At the VASP (LDA) level, GaN (Ga knock-on, strain −2%) shows an e-beam energy at the onset of atomic displacement of 493 keV, a Frenkel energy of 11.1 eV, an energy barrier for return of 1.03 eV and an Ω_rel (pair) of 14.1 Å^3.
According to PBE, hexagonal BaLu₉ (space group P6̄m2, No. 187) has a formation enthalpy of 0.08 eV atom⁻¹.
At the r2SCAN level, tetragonal CoGaGe₂Y (space group I4mm, No. 107) shows a volume of 17.3 Å3/atom.
According to our DFT code (PBEsol), Si: silicon with 1 Cu, 1 Si and 2 H added, in charge state +1, structure 7d1cb1 has a ΔE vs. initial structure of -1.50 eV.
At the r²SCAN+rVV10 level, CsZr2TeS3 (space group I4/mmm) shows a volume of 27.9 Å3/atom.
According to an optimally tuned hybrid with spin-orbit coupling, NaLuTe2 (space group R-3m) has a theoretical energy band gap of 2.09 eV.
At the PBE0 level, rhombohedral BaTiO3 (space group R3m) shows an Eg (PBE0) of 4.73 eV. In experiments on BaTiO3 (P4mm), the band gap is 3.3 eV (n-type).
According to r2SCAN, K3SbO4 (space group P2/c) has a theoretical energy band gap of 2.68 eV.